Calculated properties

Formula  Symmetry  System  Theory  Remark  Result
gaseous [(GaI3)2]⁻  -  doublet, rearranged, anion of: gallium triiodide dimer  ωB97X-D3(BJ)  -  Hirshfeld atomic charge of each Ga 0.12 e; Hirshfeld atomic charge of each I -0.21 e; unpaired spin population on each gallium from Hirshfeld analysis 0.24; unpaired spin population on each iodine from Hirshfeld analysis 0.09
gas-phase oxygen atom transfer (OAT) reaction of WO$_{3}$ with CO forming WO$_{2}$ and CO$_{2}$  -  -  ωB97M-V on a saddle from the learned potential OrbMol-v2  not checked against measurements; DFT didn't confirm this saddle  relative electronic energy of the singlet TS for step 2 of 2 (separated reactants taken as zero) 3.1 kJ/mol
(0001) face of ruthenium with 25% of its hcp hollows filled by oxygen in a 2×2 superstructure  -  Cl atom (in Cl3MoO; bonded to Mo) of reacted MoOCl4 (split into Cl3MoO (on O and Ru) and Cl (on Ru)), 0.99 nm⁻² coverage  RPBE ΔSCF on r2SCAN+rVV10 geometries  not checked against measurements; other products may be lower  Cl 2p3/2 binding energy shift relative to Cl bonded to Mo in gas-phase MoOCl$_{4}$ (work function of the adsorbate-free surface added) -3.11 eV
amorphous ZrO$_{2}$ network  -  one Kr atom  r2SCAN on r2SCAN+rVV10 geometries  not checked against measurements; a learned potential made the glass  ΔE$_{sol}$ (free gas → lowest-energy site, negative if exothermic, median over 5 cells) 2.34 eV
Au_3 on clean Ta-terminated θ-TaN(0001)  -  most stable configuration found, no reaction with the surface  RPBE  the same calculation in r2SCAN+rVV10 missed its lab check  binding energy per atom relative to isolated adatoms (positive = bound) -0.09 eV; E$_{detach}$ (one atom to an isolated adatom) -0.13 eV; energy per atom relative to the bulk metal -1.07 eV; energy released per atom on forming the adsorbed cluster from free gas-phase atoms (positive if exothermic) 3.53 eV
first transition state in the aqueous cleavage of the Si-O bond of Si(OH)2F-OH by F⁻  -  3 further explicit waters, etchant at 1 mol/L, associative path; at this point: Si-F forms  B3LYP-D4/C-PCM  -  length of the Si–O bond to the leaving group 1.644 Å; imaginary frequency (absolute value) 178 cm⁻¹; r(Si–F, forming) 2.187 Å; angle between the incoming and leaving groups at the reaction center 85 degrees
low-density amorphous InGaZnO$_{4}$ (4.75 g/cm³)  -  O atom (bonded to 2 In and 2 Zn; 2.50 Å from the defect) at an O vacancy holding one H (charge +1; as H on metal; the missing O was bonded to 1 In and 3 Zn; nearest metals Zn at 1.9 Å, In at 1.9 Å, Zn at 2.0 Å, Zn at 3.1 Å and Zn at 3.2 Å)  DFT-r2SCAN  not checked against measurements; a learned potential made the glass; without the cell's charged background, about 0.2 eV higher per unit of positive charge; with the core hole its sign may differ  O 1s binding energy shift without final-state effects, relative to the O average in the defect-free film 0.00 eV; initial-state O 1s core-level binding energy shift relative to the same atom in the defect-free structure 0.21 eV
gas-phase reaction BiH2(OEt) → BiH2 + OEt  -  -  ωB97M(2)//PBE0-D3(BJ)  not checked against measurements  BDE at 298 K 236.4 kJ/mol
clean Si-Co-Si trilayer-terminated CoSi$_{2}$(111)  -  intact adsorbed SiMe3(NMe2), 0.91 nm⁻² coverage  r2SCAN on r2SCAN+rVV10 geometries  -  work function Φ of the adsorbate/substrate system 3.76 eV
bare α-Al2O3(0001)  -  surface Al atom (bonded to 3 O, and to Ru of the adsorbate; 0.5 Å above the adsorbate-free surface's top heavy atom) beside intact adsorbed RuCp2, coverage 0.73 per nm²  HSE06 ΔSCF on r2SCAN+rVV10 geometries  its lab check passed, but had no case like this  binding energy offset of the aluminum 2p3/2 photoemission peak from the substrate's own peak -0.33 eV
2H-MoS$_{2}$  -  point defect Ti$_\text{i}$, optimal growth conditions for doping, Ti at -1.96 eV on a chemical-potential scale where the pure element is 0  r2SCAN+rVV10 with HSE06 band edges  a lower state may be missing; the defect may not keep this charge in a larger cell; an unsure finite-size correction; not checked against measurements  formation energy E$_{f}$ of the defect with charge +4 for a Fermi level at the top of the valence band 0.99 eV
zincblende Ge$_{0.5}$Si$_{0.5}$  -  point defect Hf$_\text{Si}$, ordered approximant, zero net defect charge  HSE06 (partly with r2SCAN force constants) + T-matrix and Boltzmann transport  the same calculation in r2SCAN missed its lab check; from a small supercell, whose images affect the defect strongly; the real, disordered material conducts heat much less well  defect concentration for a 10% reduction in lattice thermal conductivity at room temperature 5.3e+17 per cm³; defect concentration for a 50% reduction in lattice thermal conductivity at room temperature 1.4e+19 per cm³
wurtzite ZnO  P63mc  Sn on Zn's site next to interstitial H, charge +1, atom: Zn with 4 O at 1.94 to 2.03 Å, 2.3 Å from the defect  DFT-r2SCAN  -  net Bader charge on Zn in the ground state 1.26 e; Bader charge difference Δq of Zn (defective minus pristine crystal) -0.01 e
Cl_O in amorphous In-Ga-Zn-O (In:Ga:Zn = 1:1:2)  -  where the host O had bonds of 1.97 Å to Zn and 2.12, 2.17 and 2.30 Å to In, Fermi level at the bottom of the conduction band, with respect to 1/2 Cl$_{2}$ and 1/2 O$_{2}$  DFT-HSE06  a learned potential made the glass; not checked against measurements; one site in one model; includes a lasting rearrangement of the glass  E$_{f}$ (q = +1) 2.08 eV; E$_{f}$ (q = -1) 2.10 eV
stack of two identically oriented WSe$_{2}$ monolayers gliding from the AbA BcB to the AbA CaC arrangement  -  -4% equibiaxial strain, bottom-up stacking notation, uppercase anions  rev-vdW-DF2  not checked against measurements; sensitive to the choice of valence shells  interlayer binding energy 23.03 meV/Å^2; barrier to relative in-plane translation of the layers 13.59 meV per unit cell; sliding barrier per area ΔE/A 1.564 meV/Å^2; maximum interfacial shear stress between the sliding layers 434 MPa
the gas-phase dissociation SiBr(OMe)⁺ → SiBr + OCH3⁺ (rearranged)  -  -  ωB97M-V//ωB97X-D3(BJ)  not checked against measurements  energy change on dissociation at 0 K 2.95 eV
the reaction COH* → CO* + H* on Si-terminated NiSi2(111)  -  -  rev-vdW-DF2  not checked against measurements  reaction energy relative to isolated adsorbed species, without coadsorbate interactions -0.66 eV
gas-phase ligand exchange Al(CH3CH(CH3)O)(CH3)2 + BH3 → AlH(CH3)2 + BH2OCH(CH3)2  -  -  ωB97M-V//ωB97X-D3(BJ)  not checked against measurements  ΔH$_{rxn}$ at 298 K -15.3 kJ/mol; Gibbs free energy change for the reaction at 100 °C and 1 bar -19.0 kJ/mol; Gibbs free energy change for the reaction at 200 °C and 1 bar -20.4 kJ/mol; Gibbs free energy change for the reaction at 300 °C and 1 bar -21.9 kJ/mol; Gibbs free energy change for the reaction at 400 °C and 1 bar -23.4 kJ/mol
anatase TiO$_{2}$  -  Cl$_\text{i}$ migration, path: the lowest for long-range travel within one plane, charge +1  DFT-PBEsol  a rival form or path lies close; not checked against measurements  volume of migration, defined as +∂E$_{m}$/∂p 4.9 Å^3; biaxial strain sensitivity of the activation energy for migration, (001) plane, tension positive 12 meV/%; minimum strain derivative of the migration barrier over orientations, uniaxial stress along [100] (tensile strain positive) -123 meV/%; highest change in migration barrier per unit tensile strain over all orientations, uniaxial stress along [100] 133 meV/%
pristine p(2×2)-reconstructed Si(100) with buckled dimers  -  Al atom (in C2H6Al; bonded to 2 C, and to 2 Si of the surface) of reacted AlMe3 (split into C2H6Al (on Si) and CH3 (on Si)), 0.85 nm⁻² coverage  PBEsol ΔSCF on r2SCAN+rVV10 geometries  not checked against measurements; other products may be lower  aluminum 2p3/2 core-electron binding energy shift (ΔCEBE) from Al bonded to 3 C in an isolated Al(CH₃)₃ molecule -2.05 eV
phosphorus-doped oxide (PSG) with 1 P per 8 Si (Si$_{32}$P$_{4}$O$_{74}$ cell)  -  one CH4 molecule, energetically preferred site in one glass model, centered 2.99 Å from the nearest atom of the unperturbed network, closest approach H–O at 2.53 Å, guest at rest  r2SCAN+rVV10  the glass is a bond-switching model  harmonic vibrational frequency of the guest's 7th highest mode with the glass atoms frozen 1330 cm⁻¹; harmonic vibrational frequency of the guest's 8th highest mode with the glass atoms frozen 1320 cm⁻¹; harmonic vibrational frequency of the guest's 9th highest mode with the glass atoms frozen 1310 cm⁻¹; harmonic vibrational frequency of the guest's 10th highest mode with the glass atoms frozen 300 cm⁻¹; harmonic vibrational frequency of the guest's 11th highest mode with the glass atoms frozen 260 cm⁻¹; harmonic vibrational frequency of the guest's 12th highest mode with the glass atoms frozen 200 cm⁻¹
amorphous InGaZnO_x (In/Ga/Zn molar ratio 3/1/2)  -  O atom (bonded to 2 In and 2 Zn at 1.96 to 2.16 Å), quenched sample no. 4, free of defects  r2SCAN with semicore states  such values missed their lab check; a learned potential made the glass  electric quadrupole coupling constant C_Q of the O-17 nucleus -0.89 MHz
a C dangling bond (backed by three C, a C on a Si site of the top layer) with added Cl near the interface of SiO2 on the polar faces of 4H-SiC (model 4)  -  1.1 Å into the 4H-SiC from interface 1, the Si face, (0001), of 4H-SiC against SiO2  HISS  one site in one model; the site was built around H, so may be tight; a lower structure may be missing; not checked against measurements  ΔE$_{rxn}$ of passivation by atom exchange with molecular Cl$_{2}$ (< 0 if exothermic, mid-gap Fermi level in 4H-SiC) -1.21 eV; passivation reaction energy (negative if exothermic) from HCl, releasing 1/2 H2 (Fermi level at mid-gap of 4H-SiC) -0.20 eV
gas-phase reaction CoCp(vtms)(CO) → CoCp(CO) + SiMe3(vinyl)  -  vtms: vinyltrimethylsilane  a collision-limit estimate on ωB97M-V//PBE0-D3(BJ)  not checked against measurements; unsure, as CCSD(T) disagrees  log10(k∞,max/s⁻¹) at 200 °C 11.2; log10(k∞,max/s⁻¹) at 300 °C 12.9
interstitial O$_{2}$ molecule in a-InGaZnO of composition In:Ga:Zn = 2:1:1  -  at a site beside a void where it rests at charge 0 as a triplet O2 molecule, with O bonded to In at 2.54 Å, In at 2.57 Å, and O bonded to no metal, Fermi level at the conduction band minimum, against O2 gas  HISS  a learned potential made the glass; not checked against measurements, and a related check on crystals missed; without dispersion; one site in one model  E$_{f}$ (q = 0) 1.58 eV; E$_{f}$ (q = -1) 0.25 eV
uncovered monoclinic HfO$_{2}$ (001)  -  etch step (*F)3(*O)2(*OH)HfF → the surface without it + HfF4(g) (HfF4 leaving; once the site has reacted with 4 HF), periodic surface cell, 1.06 nm² in area  HSE06-D3(BJ)//r2SCAN+rVV10  not checked against measurements; it's only for a move to another site; the saddle may be that of another motion; the surface is metastable, as it has a lower form  reaction barrier 1.70 eV; reverse reaction barrier with the products still adsorbed 0.83 eV; max_(i<j) (E$_{j}$ − E$_{i}$) along the reaction path, including desorption 3.60 eV
ZnO (P63mc) with Ga on 2.78% of the Zn sites (1.2×10²¹ cm⁻³)  -  periodic array of neutral dopants, at the undoped r2SCAN lattice, no spin-orbit coupling  TASK on r2SCAN geometries  not checked against measurements  calculated host E$_{g}$ without dopants 2.069 eV
Hf$_{0.5}$Zr$_{0.5}$O$_{2}$ (polar orthorhombic, Pca2_1) co-doped with La on 6.25% and Ge on 3.12% of cation sites, with charge-compensating vacancies on 1.56% of the O sublattice  -  cell relaxed to zero stress, single Zr$_{15}$Hf$_{14}$La$_{2}$GeO$_{63}$ SQS, all units switched together through Pbcm, oxygen penetrating the cation planes  DFT-PBEsol  not checked against measurements  polarisation switching barrier 139.8 meV per formula unit; ΔE(reversed − initial), same dopant site occupancy 30.7 meV per formula unit; P$_{s}$ along c (ΔP/2) 69.3 μC/cm2
flat (010) face of NiSi in the MnP structure, with no adatoms or overlayer  -  surface area per cell: 114 Å²  DFT-r2SCAN  not checked against measurements  share of surface-reflected electrons that conserve k∥ 1; fraction of electron reflection that is interband 0.20
clean (110) facet of W  -  reaction Hf(OtBu)4 → Hf(OtBu)3* + OtBu* (Hf(OtBu)4 = tetrakis(tert-butoxo)hafnium), 1.48 nm² of surface per supercell  optB88-vdW//r2SCAN+rVV10  not checked against measurements  reaction energy from the separated reactants to the adsorbed products, with the surface annealed -3.26 eV
AlAs  -  point defect H$_\text{i}$, q = +1, without phonon-carrier scattering  PBEsol (partly with r2SCAN force constants) + T-matrix and Boltzmann transport  the same calculation in r2SCAN missed its lab check on dopants that give free carriers; the defect's scattering is probably a little low; rough, as an atom is too loosely held to be harmonic  κ$_{lat}$(300 K) at a defect concentration of 1×10¹⁷ cm⁻³ 69.4 W/m·K; κ$_{ph}$ (T = 300 K, n$_{def}$ = 1 × 10¹⁸ cm⁻³) 64.3 W/m·K; phononic thermal conductivity at room temperature with 1 × 10¹⁹ defects per cubic centimetre 48.5 W/m·K; phonon thermal conductivity at room temperature and a defect density of 1 × 10²⁰ cm⁻³ 20.6 W/m·K; κ$_{lat}$(300 K) at a defect concentration of 1×10²¹ cm⁻³ 4.48 W/m·K
RuLu$_{3}$  Pnma  structure optimized with r2SCAN, axes chosen so that b > a > c  LAK + Boltzmann transport with a constant mean free path  not checked against measurements  transverse Lorentz-force magnetoresistance Δρ/ρ (mean over three axes, B × MFP = 100 T nm) 4.7 %; transverse Lorentz-force magnetoresistance Δρ/ρ (mean over three axes, B × MFP = 1000 T nm) 110 %; orbital Δρ$_{∥}$/ρ$_{0}$ averaged over three axes at Bℓ = 100 T·nm 2.5 %; orbital Δρ$_{∥}$/ρ$_{0}$ averaged over three axes at Bℓ = 1000 T·nm 46 %